Computed values

Task: estimate the PBEsol+DMFT result for a neutral vacant hafnium site (VHf) (next to 12 Fe, 3 Hf and 1 Ta) in Hf2ZrTaFe8 in No. 156 (supercell size: 36 atoms).
Answer: largest lasting moment of a d shell in the paramagnet 1.063 μB and largest instantaneous moment of a d shell 2.084 μB

Q: What does BEEF-vdW give for the (110) surface of Ca2PdAu in Fm-3m (7.5 Å film)?
A: The work function is 3.2 eV.

Task: estimate the r2SCAN result for the hexagonal YH3O3(0001) surface (5.2 Å thick film).
Answer: electron affinity 1.3 eV

Task: estimate the HSEsol result for the ordered Ga0.2Al0.8P0.8As0.2(010) surface in No. 8 (7.8 Å thick film).
Answer: calculated smallest direct gap 2.188 eV

Task: estimate the PBEsol result for In3TaO4 in No. 44 (remark: doubtful).
Answer: hole mass (harmonic mean over directions) 0.816 m_e

Task: estimate the HSE06 result for a neutral zinc antisite on the magnesium site (ZnMg) (site 2 of 2) in Mg2HgZn3Te6 in No. 156 (supercell size: 36 atoms).
Answer: mean outward shift of the defect site's first shell of neighbours -0.099 Å and largest shift of a host atom 0.111 Å

Q: What does LDA give for AgBiW2O8 in No. 82?
A: The calculated widest gap near the Fermi level is 2.331 eV and the calculated gap between filled and empty levels is 2.331 eV.

Q: What does HSEsol give for ordered SrNiSn0.5Ge1.5 in No. 8?
A: The density of states within about 0.4 eV of the Fermi level is 0.373 states/eV per atom.

Q: What does r2SCAN give for InGa5P4As2 in No. 6?
A: The lattice constant a is 6.865 Å, the lattice constant b is 3.950 Å and the lattice constant c is 9.694 Å.

Task: estimate the r2SCAN result for a neutral vacant scandium site (VSc) (site 1 of 2) in Sc4SnC2Sb in No. 187 (supercell size: 32 atoms).
Answer: mean outward shift of the defect site's first shell of neighbours 0.161 Å and largest shift of a host atom 0.162 Å

Task: estimate the HSE06 result for a neutral vacant germanium site (VGe) (next to 1 Si and 3 Sn) in Si7Ge2Sn5 in No. 8 (supercell size: 42 atoms).
Answer: calculated gap between filled and empty levels 0.000 eV

Q: What does r2SCAN give for tungsten replacing tantalum (WTa) (8-fold site) in Ta4Al3 in No. 191 (1 out of 16)?
A: The lattice constant a is 5.099 Å, the lattice constant c is 5.109 Å, the mean distance from the doped site to its 8 nearest neighbours is 2.764 Å and the change in volume per atom is -0.684 %.

Task: estimate the r2SCAN result for the GdAg2(101) surface in No. 139 (13.7 Å thick film).
Answer: work function 4.0 eV

Q: What does SevenNet-0 (machine-learned potential) give for MoW4Al in No. 12?
A: The formation energy is -0.1 eV per atom.

Task: estimate the PBEsol result for Ag substituting for Rh in HfIrRh2 in P4/mmm (1 in 16).
Answer: density of states within about 0.4 eV of the Fermi level 0.826 states/eV per atom

Q: What does LDA give for a film, in (010) orientation, of MgZrNi2 (thickness ≈ 10 Å, indices referred to the ordered cell)?
A: The density of states within about 0.2 eV of the Fermi level is 0.808 states/eV per atom.